Computed values

NiTlCl3 [Pm-3m, cubic] / r2SCAN+rVV10 / volume: 21.8 Å³/atom
Al2IrTc [Fm-3m, cubic] / r2SCAN meta-GGA / net magnetic moment: 0.00 μB/atom
SnSrN2 [I-4m2, tetragonal] / r2SCAN meta-GGA / density: 6.27 g/cm³ / cohesive energy: 3.96 eV/atom
CrMn2F6 [P2_1/c, monoclinic] / r2SCAN+U / density: 3.91 g/cm³ / energy above competing phases: 22 meV/atom
Sr4SbI5 [Cmmm, orthorhombic] / r2SCAN+rVV10 / volume: 43.4 Å³/atom
TiNi2Si [Fm-3m, cubic] / DFT (PBE) / volume: 12.2 Å³/atom
Lu2Pm4O9 [Cm, monoclinic] / r2SCAN meta-GGA (remark: 4f levels left out) / calculated band gap: 4.17 eV
HfLu2CaO6 [P-1, triclinic] / r2SCAN meta-GGA / density: 8.57 g/cm³ / energy above competing phases: 52 meV/atom / cohesive energy: 7.12 eV/atom
BeC2O4 [I4/mcm, tetragonal] / r2SCAN+rVV10 / formation energy: -1.62 eV/atom
C15 Fe2Ti [Fd-3m, cubic] / DFT (PBE) / net magnetic moment: 0.93 μB/atom
CuBiLi4S4 [P-3m1, trigonal] / r2SCAN+D4 / net magnetic moment: 0.00 μB/atom
Ni2Mn2BaAs3 [Cmc2_1, orthorhombic] / r2SCAN meta-GGA / formation energy: -0.59 eV/atom
Hg4SeF2 [Fmm2, orthorhombic] / r2SCAN+D4 / formation energy: -0.81 eV/atom
Ge2SeS [P21/m] / r2SCAN+rVV10 / net magnetic moment: 0.00 μB/atom
TaVGeC [P-6m2] / r2SCAN meta-GGA / density: 10.11 g/cm³ / energy above competing phases: 30 meV/atom / cohesive energy: 6.54 eV/atom / states at Fermi level: 0.39 per eV per atom
bismuth chromite (BiCrO3) [Pnma, orthorhombic], transition: Néel / r2SCAN+U fit to orders / mean-field Néel temperature by the fit to orders: 121 K / Curie-Weiss temperature by the fit to orders: -119 K / magnon bandwidth by the fit to orders: 22 meV / magnon speed by the fit to orders: 7.9 km/s; vs experiment: BiCrO3 (C2/c): Curie-Weiss temperature = -351 K (fit 250-400 K, Curie-Weiss fit)